{"formula": "a 2-atom Al cluster on Si(100)-(2×1), with one H on each dimer atom", "case": "lowest form found, including any reaction with the surface", "xc": "HSE06+D3(BJ)//r²SCAN+rVV10", "remark": "the same calculation in r2SCAN+rVV10 missed its lab check; it reacts with the surface, and a lower structure may well be missing", "binding energy per atom against isolated adatoms (positive if bound) [eV]": 0.76, "binding energy per atom against free atoms (positive if bound) [eV]": 2.08}
{"formula": "rhodium cluster (n = 5) on a bare TiN(111) substrate with an titanium-terminated surface", "case": "most stable structure located, not reacted with the substrate", "xc": "RPBE", "remark": "the same calculation in r2SCAN+rVV10 missed its lab check; a larger cell may hold a lower, longer shape; the program warned about an electronic state; the slab's magnetism may be an artefact", "binding energy per atom against isolated adatoms (positive if bound) [eV]": 0.09, "energy to detach one atom as an isolated adatom [eV]": 0.10}
{"formula": "a 6-atom Rh cluster on α-cristobalite SiO2(101) with 4.9 single silanols per nm²", "case": "lowest form found, unreacted with the surface", "xc": "PBEsol", "remark": "the same calculation in r2SCAN+rVV10 missed its lab check; may include a change of the surface itself", "binding energy per atom against isolated adatoms (positive if bound) [eV]": 2.07, "energy per atom relative to the bulk metal [eV]": 2.77, "binding energy per atom against free atoms (positive if bound) [eV]": 3.91}
{"formula": "3-atom Rh cluster on the bare α-Al2O3(0001) surface", "case": "most stable structure located, not reacted with the substrate", "xc": "r²SCAN+rVV10", "remark": "this method missed its lab check; the flat form isn't level", "binding energy per atom against isolated adatoms (positive if bound) [eV]": 1.05, "energy to detach one atom as an isolated adatom [eV]": 1.77, "energy per atom relative to the bulk metal [eV]": 2.63, "binding energy per atom against free atoms (positive if bound) [eV]": 3.16}
{"formula": "In_6/(2×2)-O/Ru(0001) (θ_O = 0.25 ML, O at hcp sites)", "case": "most stable structure located, not reacted with the substrate", "xc": "PBEsol", "remark": "the same calculation in r2SCAN+rVV10 missed its lab check; a larger cell may hold a lower, longer shape", "binding energy per atom against isolated adatoms (positive if bound) [eV]": 0.12, "energy to detach one atom as an isolated adatom [eV]": 0.10, "binding energy per atom against free atoms (positive if bound) [eV]": 3.22, "energy to split into adsorbed clusters of 4 and 2 atoms [eV]": 0.05, "energy to split into adsorbed clusters of 3 and 3 atoms [eV]": -0.21}